When Cd$_3$Te$_2$S (P31m) (carriers: both) is calculated with HSE06, the HSE06 electron effective mass along the lightest direction is 0.12 mₑ, the maximum eigenvalue of the electron effective mass tensor at the HSE06 level is 0.14 mₑ, the assured conduction-band density of states effective mass at the HSE06 level is 0.13 mₑ, the N$_v$*K* (electrons, HSE06) is 0.9, the assured N$_v$*K* for electrons (HSE06) is 0.9 and the min[E$_{CB2}$(k) − E$_{CB1}$(k)] for k near the CBM (HSE06) is 1.52 eV.
When Si$_8$BC$_8$P (P3m1) (carriers: electrons) is calculated with HSE06, the HSE06 electron effective mass along the lightest direction is 0.30 mₑ, the maximum eigenvalue of the electron effective mass tensor at the HSE06 level is 0.53 mₑ, the assured conduction-band density of states effective mass at the HSE06 level is 0.79 mₑ, the N$_v$*K* (electrons, HSE06) is 3.3, the assured N$_v$*K* for electrons (HSE06) is 3.3 and the min[E$_{CB2}$(k) − E$_{CB1}$(k)] for k near the CBM (HSE06) is 0.40 eV.
When ordered TlI$_{0.5}$Cl$_{0.5}$ (I$\bar{4}$m2) (carriers: electrons) is calculated with HSE06, the HSE06 electron effective mass along the lightest direction is 0.34 mₑ, the maximum eigenvalue of the electron effective mass tensor at the HSE06 level is 0.46 mₑ, the assured conduction-band density of states effective mass at the HSE06 level is 0.72 mₑ, the N$_v$*K* (electrons, HSE06) is 2.7, the assured N$_v$*K* for electrons (HSE06) is 2.7 and the min[E$_{CB2}$(k) − E$_{CB1}$(k)] for k near the CBM (HSE06) is 0.48 eV.